DFT results

bare tungsten(110), reaction WCl5 → WCl4* + Cl* at a full inhibitor layer of aniline (bound by aniline → C6H6N* + ½ H2; 2.0 per nm²), less one molecule per cell,, 1.48 nm² slab cell, gas phase at 10 Pa / transition-state theory on rev-vdW-DF2//r2SCAN+rVV10 (remark: not checked against measurements; the product can fall back, so it assumes a further step that takes 1 s; with estimated vibrations) / log10 of the net rate per site in s⁻¹ at 250 °C, for this reaction in the absence of competing ones: 0.8 / log10 of the net rate per site in s⁻¹ at 400 °C, for this reaction in the absence of competing ones: 0.6 / log10 of the net rate per site in s⁻¹ at 550 °C, for this reaction in the absence of competing ones: 0.5
dried amorphous SiO2, with strained, exposed Si and 1.4 free OH per nm², reaction O-H* + Ge2H6 → O-GeH3* + GeH4, 1.45 nm² cell, gas at 10 Pa / transition-state theory on r2SCAN+rVV10 (remark: this method missed its lab check on sticking probabilities; one patch of a glass that a learned potential made; the slab has a lower form; with estimated vibrations) / log10 of the net rate per site in s⁻¹ at 150 °C, for this reaction in the absence of competing ones: -21.2 / log10 of the net rate per site in s⁻¹ at 250 °C, for this reaction in the absence of competing ones: -17.3 / log10 of the net rate per site in s⁻¹ at 350 °C, for this reaction in the absence of competing ones: -14.6 / log10 of the net rate per site in s⁻¹ at 450 °C, for this reaction in the absence of competing ones: -12.7
amorphous Si3N4 with 4.3×10¹⁴ cm⁻² NH2 and 4.3×10¹⁴ cm⁻² NH, reaction N-H* + Ru(C6H6)(chd) → N-Ru(C6H6)(chd·H)* (Ru(C6H6)(chd) = (benzene)(1,3-cyclohexadiene)ruthenium) at a full inhibitor layer of acetylacetone (enol) (bound by Hacac + NH2* → C5H7O2* + NH3; 3.4 per nm²), 1.16 nm² slab cell, gas phase at 10 Pa / transition-state theory on rev-vdW-DF2//r2SCAN+rVV10 (remark: not checked against measurements; from a constrained structure, not a true saddle; its edge-sharing tetrahedra may be unusually reactive; one patch of a glass that a learned potential made; the final products' energy is unknown; the slab has a lower form; with estimated vibrations) / log10 of the net rate per site in s⁻¹ at 150 °C, for this reaction in the absence of competing ones: -67.9 / log10 of the net rate per site in s⁻¹ at 250 °C, for this reaction in the absence of competing ones: -55.1 / log10 of the net rate per site in s⁻¹ at 350 °C, for this reaction in the absence of competing ones: -46.3
Mo native oxide, modeled as a-MoO3 with 4.1 OH/nm², reaction O-H* + HfCp2Me2 → O-Hf(C5H5)2Me* + CH4 (HfCp2Me2 = bis(cyclopentadienyl)dimethylhafnium), 1.46 nm² slab cell, gas phase at 10 Pa / transition-state theory on optB88-vdW//r2SCAN+rVV10 (remark: r2SCAN+rVV10 missed its lab check on sticking probabilities; an upper limit; from a constrained structure, not a true saddle; one patch of a glass that a learned potential made; with estimated vibrations) / log10 of the net rate per site in s⁻¹ at 150 °C, for this reaction in the absence of competing ones: 0.3 / log10 of the net rate per site in s⁻¹ at 250 °C, for this reaction in the absence of competing ones: -0.1 / log10 of the net rate per site in s⁻¹ at 350 °C, for this reaction in the absence of competing ones: -0.4 / log10 of the net rate per site in s⁻¹ at 450 °C, for this reaction in the absence of competing ones: -0.6
amorphous HfO2 with 6.7 OH/nm², reaction O-H* + Hf(MeCp)2Me(OMe) → O-Hf(MeCp)2Me* + MeOH (Hf(MeCp)2Me(OMe) = methoxo(methyl)bis(methylcyclopentadienyl)hafnium) at a full inhibitor layer of butylphosphonic acid (bound by BuPO3H2 + OH* → PC4H10O3* + H2O; 3.3 per nm²), 1.19 nm² slab cell, gas phase at 10 Pa / transition-state theory on HSE06-D3(BJ)//r2SCAN+rVV10 (remark: not checked against measurements; a spectator ligand has slipped on or left its metal; no saddle was found; one patch of a glass that a learned potential made; the products lie above the transition state; with estimated vibrations) / log10 of the net rate per site in s⁻¹ at 150 °C, for this reaction in the absence of competing ones: -30.4 / log10 of the net rate per site in s⁻¹ at 250 °C, for this reaction in the absence of competing ones: -24.9 / log10 of the net rate per site in s⁻¹ at 350 °C, for this reaction in the absence of competing ones: -21.2
hydroxylated monoclinic ZrO2(-111) facet bearing 4.5 bridging OH groups per square nanometer, reaction AcOH → OAc* + H* (by O-H scission; AcOH = acetic acid), 1.33 nm² slab cell, gas phase at 10 Pa / transition-state theory on ωB97M-V//r2SCAN+rVV10 (remark: r2SCAN+rVV10 missed its lab check on sticking probabilities; includes a rearrangement of the surface; no saddle was found; the product can fall back, so it assumes a further step that takes 1 s; with estimated vibrations) / log10 of the net rate per site in s⁻¹ at 150 °C, for this reaction in the absence of competing ones: 4.4 / log10 of the net rate per site in s⁻¹ at 250 °C, for this reaction in the absence of competing ones: 1.8 / log10 of the net rate per site in s⁻¹ at 350 °C, for this reaction in the absence of competing ones: -0.5 / log10 of the net rate per site in s⁻¹ at 450 °C, for this reaction in the absence of competing ones: -2.1
bare cobalt(0001), reaction CoCp2 → Co(C5H5)* + C5H5* (CoCp2 = bis(cyclopentadienyl)cobalt) at a full inhibitor layer of acetylacetone (enol) (bound by Hacac → C5H7O2* + ½ H2; 2.7 per nm²), 1.47 nm² slab cell, gas phase at 10 Pa / transition-state theory on optB88-vdW//r2SCAN+rVV10 (remark: not checked against measurements; a structure isn't fully relaxed; a surface atom is drawn up, over an unknown barrier; from a constrained structure, not a true saddle; the final products' energy is unknown; the inhibitors move aside, over an unknown barrier; with estimated vibrations) / log10 of the net rate per site in s⁻¹ at 150 °C, for this reaction in the absence of competing ones: -49.4 / log10 of the net rate per site in s⁻¹ at 250 °C, for this reaction in the absence of competing ones: -40.2 / log10 of the net rate per site in s⁻¹ at 350 °C, for this reaction in the absence of competing ones: -34.0
W native oxide, modeled as a-WO3 with 4.1 OH/nm², reaction MoO2Br2 → MoO2Br* + Br*, 1.46 nm² slab cell, gas phase at 10 Pa / transition-state theory on ωB97M-V//r2SCAN+rVV10 (remark: r2SCAN+rVV10 missed its lab check on sticking probabilities; a lower path may exist; a structure isn't fully relaxed; one patch of a glass that a learned potential made; the product can fall back, so it assumes a further step that takes 1 s; the saddle may be that of another motion; with estimated vibrations) / log10 of the net rate per site in s⁻¹ at 150 °C, for this reaction in the absence of competing ones: -7.6 / log10 of the net rate per site in s⁻¹ at 250 °C, for this reaction in the absence of competing ones: -8.9 / log10 of the net rate per site in s⁻¹ at 350 °C, for this reaction in the absence of competing ones: -9.8 / log10 of the net rate per site in s⁻¹ at 450 °C, for this reaction in the absence of competing ones: -10.4
amorphous TiO2 with 4.1 OH per nm², reaction OH* + Hacac → acac* + H2O (Hacac = acetylacetone (enol)), 1.46 nm² cell, gas at 10 Pa / transition-state theory on optB88-vdW//r2SCAN+rVV10 (remark: r2SCAN+rVV10 missed its lab check on sticking probabilities; one patch of a glass that a learned potential made; with estimated vibrations) / log10 of the net rate per site in s⁻¹ at 150 °C, for this reaction in the absence of competing ones: 3.4 / log10 of the net rate per site in s⁻¹ at 250 °C, for this reaction in the absence of competing ones: 3.2 / log10 of the net rate per site in s⁻¹ at 350 °C, for this reaction in the absence of competing ones: 3.0 / log10 of the net rate per site in s⁻¹ at 450 °C, for this reaction in the absence of competing ones: 2.8
bare TiN(100), reaction SiPh(OMe)3 → C9H13O3Si* + H* (by C-H scission, with the H going to the surface's N; SiPh(OMe)3 = trimethoxy(phenyl)silane), 1.16 nm² cell, gas at 10 Pa / transition-state theory on optB88-vdW//r2SCAN+rVV10 (remark: r2SCAN+rVV10 missed its lab check on sticking probabilities; crowded by its periodic images; the product can fall back, so it assumes a further step that takes 1 s; with estimated vibrations) / log10 of the net rate per site in s⁻¹ at 150 °C, for this reaction in the absence of competing ones: -11.7 / log10 of the net rate per site in s⁻¹ at 250 °C, for this reaction in the absence of competing ones: -9.0 / log10 of the net rate per site in s⁻¹ at 350 °C, for this reaction in the absence of competing ones: -8.1 / log10 of the net rate per site in s⁻¹ at 450 °C, for this reaction in the absence of competing ones: -9.1
bare Ru(0001), reaction Hf(NMe2)4 → C8H23HfN4* + H* (by C-H scission; Hf(NMe2)4 = tetrakis(dimethylamido)hafnium) at a full inhibitor layer of butanethiol (bound by BuSH → C4H9S* + ½ H2; 5.7 per nm²), 1.57 nm² cell, gas at 10 Pa / transition-state theory on optB88-vdW//r2SCAN+rVV10 (remark: not checked against measurements; a surface atom is drawn up, over an unknown barrier; from a constrained structure, not a true saddle; the final products' energy is unknown; with estimated vibrations) / log10 of the net rate per site in s⁻¹ at 150 °C, for this reaction in the absence of competing ones: -55.1 / log10 of the net rate per site in s⁻¹ at 250 °C, for this reaction in the absence of competing ones: -45.9 / log10 of the net rate per site in s⁻¹ at 350 °C, for this reaction in the absence of competing ones: -39.5
amorphous Al2O3 with 7.2 OH/nm², reaction [C4H9O3P]H* + MoCl5 → [C4H9O3P]MoCl4* + HCl at a full inhibitor layer of butylphosphonic acid (bound by BuPO3H2 + OH* → PC4H10O3* + H2O; 5.4 per nm²), less one molecule per cell,, 1.11 nm² slab cell, gas phase at 10 Pa / transition-state theory on HSE06-D3(BJ)//r2SCAN+rVV10 (remark: not checked against measurements; a chelated product may be lower; from a constrained structure, not a true saddle; one patch of a glass that a learned potential made; the reference layer relaxed to a lower form; the slab has a lower form; the true top may be higher; with estimated vibrations) / log10 of the net rate per site in s⁻¹ at 250 °C, for this reaction in the absence of competing ones: 3.4 / log10 of the net rate per site in s⁻¹ at 400 °C, for this reaction in the absence of competing ones: 2.2 / log10 of the net rate per site in s⁻¹ at 550 °C, for this reaction in the absence of competing ones: 1.3
Cu2O(100) with bridging OH at an areal density of 5.6/nm², standing in for copper's native oxide, reaction Hf(OiPr)4 → Hf(OiPr)3* + OiPr* (with further changes of bonds; Hf(OiPr)4 = tetraisopropoxohafnium), 1.43 nm² slab cell, gas phase at 10 Pa / transition-state theory on r2SCAN+rVV10 (remark: this method missed its lab check on sticking probabilities; a lower path may exist; crowded by its periodic images; includes a rearrangement of the surface; other bonds change too; the product can fall back, so it assumes a further step that takes 1 s; with estimated vibrations) / log10 of the net rate per site in s⁻¹ at 150 °C, for this reaction in the absence of competing ones: -1.3 / log10 of the net rate per site in s⁻¹ at 250 °C, for this reaction in the absence of competing ones: -1.5 / log10 of the net rate per site in s⁻¹ at 350 °C, for this reaction in the absence of competing ones: -4.0 / log10 of the net rate per site in s⁻¹ at 450 °C, for this reaction in the absence of competing ones: -5.9
bare copper(111), reaction CoCp2 → Co(C5H5)* + C5H5* (CoCp2 = bis(cyclopentadienyl)cobalt) at a full inhibitor layer of acetylacetone (enol) (bound by Hacac → C5H7O2* + ½ H2; 2.7 per nm²), less one molecule per cell,, 1.48 nm² slab cell, gas phase at 10 Pa / transition-state theory on rev-vdW-DF2//r2SCAN+rVV10 (remark: not checked against measurements; an unconfirmed saddle; the inhibitors move aside, over an unknown barrier; with estimated vibrations) / log10 of the net rate per site in s⁻¹ at 150 °C, for this reaction in the absence of competing ones: -10.3 / log10 of the net rate per site in s⁻¹ at 250 °C, for this reaction in the absence of competing ones: -8.4 / log10 of the net rate per site in s⁻¹ at 350 °C, for this reaction in the absence of competing ones: -8.8
bare Mo(110), reaction SiMe2(NMe2)2 → C6H17N2Si* + H* (by C-H scission; SiMe2(NMe2)2 = bis(dimethylamino)dimethylsilane), 1.12 nm² cell, gas at 10 Pa / transition-state theory on optB88-vdW//r2SCAN+rVV10 (remark: r2SCAN+rVV10 missed its lab check on sticking probabilities; assumes that the H is carried off; crowded by its periodic images; with estimated vibrations) / log10 of the net rate per site in s⁻¹ at 150 °C, for this reaction in the absence of competing ones: 4.3 / log10 of the net rate per site in s⁻¹ at 250 °C, for this reaction in the absence of competing ones: 4.3 / log10 of the net rate per site in s⁻¹ at 350 °C, for this reaction in the absence of competing ones: 4.2 / log10 of the net rate per site in s⁻¹ at 450 °C, for this reaction in the absence of competing ones: 4.2
non-crystalline RuO2 skin on Ru(0001) carrying 3.8 OH groups per nm² (native oxide of ruthenium, modelled), reaction HfCl4 → HfCl3* + Cl* at a full inhibitor layer of (dimethylamino)trimethylsilane (bound by SiMe3(NMe2) + H* → SiC3H9* + C2H7N; 2.5 per nm²), less one molecule per cell,, 1.57 nm² slab cell, gas phase at 10 Pa / transition-state theory on optB88-vdW//r2SCAN+rVV10 (remark: not checked against measurements; its electronic state is in doubt; one patch of a glass that a learned potential made; the product can fall back, so it assumes a further step that takes 1 s; with estimated vibrations) / log10 of the net rate per site in s⁻¹ at 150 °C, for this reaction in the absence of competing ones: -5.9 / log10 of the net rate per site in s⁻¹ at 250 °C, for this reaction in the absence of competing ones: -4.7 / log10 of the net rate per site in s⁻¹ at 350 °C, for this reaction in the absence of competing ones: -4.0
bare platinum(111), reaction Hacac → C5H7O2* + H* (by C-H scission, with further changes of bonds; Hacac = acetylacetone (enol)), 1.07 nm² slab cell, gas phase at 10 Pa / transition-state theory on optB88-vdW//r2SCAN+rVV10 (remark: r2SCAN+rVV10 missed its lab check on sticking probabilities; assumes that the H is carried off; its electronic state is in doubt; other bonds change too; with estimated vibrations) / log10 of the net rate per site in s⁻¹ at 150 °C, for this reaction in the absence of competing ones: 2.9 / log10 of the net rate per site in s⁻¹ at 250 °C, for this reaction in the absence of competing ones: 2.1 / log10 of the net rate per site in s⁻¹ at 350 °C, for this reaction in the absence of competing ones: 1.5 / log10 of the net rate per site in s⁻¹ at 450 °C, for this reaction in the absence of competing ones: 1.2
H/Si(100)-(2×1) at one H per dimer atom, reaction Si-H* + Si2H6 → Si-SiH3* + SiH4, 1.18 nm² slab cell, gas phase at 10 Pa / transition-state theory on rev-vdW-DF2//r2SCAN+rVV10 (remark: this method missed its lab check on sticking probabilities) / log10 of the net rate per site in s⁻¹ at 150 °C, for this reaction in the absence of competing ones: -20.5 / log10 of the net rate per site in s⁻¹ at 250 °C, for this reaction in the absence of competing ones: -16.4 / log10 of the net rate per site in s⁻¹ at 350 °C, for this reaction in the absence of competing ones: -13.5 / log10 of the net rate per site in s⁻¹ at 450 °C, for this reaction in the absence of competing ones: -11.5